CH3OH adsorbate on Rh(211) precovered with acetylacetonate (acac) at an areal density of 1.7 nm⁻², 1.78 nm² cell, acac: acetylacetonate by optB88-vdW//rev-vdW-DF2 (remark: the same calculation in rev-vdW-DF2 missed its lab check on clean surfaces; the clean surface's cell may differ in width) -> change in adsorption energy relative to the clean surface (positive = weaker binding) -0.26 eV
HCOOH(ad) on an Ir(211) slab preloaded with 1.6 C5H4Et groups per nm², 1.82 nm² cell by r²SCAN+rVV10//rev-vdW-DF2 (remark: the same calculation in rev-vdW-DF2 missed its lab check on clean surfaces; the clean surface's cell may differ in width) -> change in adsorption energy relative to the clean surface (positive = weaker binding) 0.04 eV
NO(ads) on Ru(0001) (1.9 CH3C5H4/nm² preadsorbed), 1.59 nm² cell by r²SCAN+rVV10//rev-vdW-DF2 (remark: the same calculation in rev-vdW-DF2 missed its lab check on clean surfaces; the clean surface's cell may differ in width) -> change in adsorption energy relative to the clean surface (positive = weaker binding) -0.15 eV
CH3CH2OH adsorbed on the Mo(110) surface with 2.3 preadsorbed Cp ligands per nm², 1.75 nm² cell by r²SCAN+rVV10//rev-vdW-DF2 (remark: the same calculation in rev-vdW-DF2 missed its lab check on clean surfaces; the clean surface's cell may differ in width) -> change in adsorption energy relative to the clean surface (positive = weaker binding) 0.18 eV
Si3H8 adsorbed on Si-terminated C54-TiSi2(111) precovered with 3.9 (Cp) per nm², 1.82 nm² cell by optB88-vdW//rev-vdW-DF2 (remark: the same calculation in rev-vdW-DF2 missed its lab check on clean surfaces; it may split as it lands; an adsorbed state may be short-lived; the layer has a lower arrangement that the search missed; the clean surface's cell may differ in width; it binds differently on the clean surface) -> change in adsorption energy relative to the clean surface (positive = weaker binding) 0.07 eV
AlClI2_ad on the CoAl(110) facet terminated by both Al and Co and already bearing Cl adatoms at an areal density of 6.6 nm⁻², 0.91 nm² cell by RPBE//rev-vdW-DF2 (remark: the same calculation in rev-vdW-DF2 missed its lab check on clean surfaces; the layer rearranges into a higher form than its reference, and a lower one may exist; an adsorbate has partly split; an adsorbed state may be short-lived) -> change in adsorption energy relative to the clean surface (positive = weaker binding) 2.86 eV
Ru(acac)2 adsorbed on Al-terminated RuAl(100) precovered with 13.6 O per nm², 1.61 nm² cell, acac: acetylacetonate by optB88-vdW//rev-vdW-DF2 (remark: the same calculation in rev-vdW-DF2 missed its lab check on clean surfaces; the surface itself rearranges; the layer rearranges into a lower form than its reference; an adsorbed state may be short-lived; the layer has a lower arrangement that the search missed; the search may have missed a lower arrangement of the layer; may include a further rebuilding of the surface; the clean surface was searched harder than the layer) -> change in adsorption energy relative to the clean surface (positive = weaker binding) 3.70 eV
Ni(CH2CHCH2)2_ad on the NiSi(111) facet terminated by both Ni and Si and already bearing Cl adatoms at an areal density of 5.2 nm⁻², 1.16 nm² cell by optB88-vdW//rev-vdW-DF2 (remark: the same calculation in rev-vdW-DF2 missed its lab check on clean surfaces; the layer rearranges into a higher form than its reference, and a lower one may exist; the search may have missed a lower arrangement of the layer; it binds differently on the clean surface) -> change in adsorption energy relative to the clean surface (positive = weaker binding) 1.55 eV
Ni(Me-amd)2 adsorbed on Al/Ni-terminated NiAl(110) precovered with 2.4 Me-amd per nm², 1.64 nm² cell, Me-amd: N,N'-dimethylacetamidinate by rev-vdW-DF2 (remark: this method missed its lab check on clean surfaces; an adsorbed state may be short-lived; it binds differently on the clean surface) -> change in adsorption energy relative to the clean surface (positive = weaker binding) 1.64 eV
SiHI2 adsorbed on the Si-terminated Mo3Si(110) surface precovered with 11.8 Si atoms/nm², 1.35 nm² cell by rev-vdW-DF2 (remark: this method missed its lab check on clean surfaces; an adsorbed state may be short-lived) -> change in adsorption energy relative to the clean surface (positive = weaker binding) 0.87 eV
SiHI2 adsorbed on Ni-terminated δ-Ni2Si(100) (axes b < a < c) precovered with 13.4 Si per nm², 1.05 nm² cell by optB88-vdW//rev-vdW-DF2 (remark: the same calculation in rev-vdW-DF2 missed its lab check on clean surfaces; the surface itself rearranges; an adsorbed state may be short-lived) -> change in adsorption energy relative to the clean surface (positive = weaker binding) 1.04 eV
TiBr4* on Al-terminated Al3Ti(110) precovered by CH3* at 7.1 nm⁻², 1.4 nm² cell by optB88-vdW//rev-vdW-DF2 (remark: the same calculation in rev-vdW-DF2 missed its lab check on clean surfaces; an adsorbed state may be short-lived; the program warned about an electronic state; the layer has a lower arrangement that the search missed; the search may have missed a lower arrangement of the layer; the layer is metastable; it binds differently on the clean surface) -> change in adsorption energy relative to the clean surface (positive = weaker binding) 1.72 eV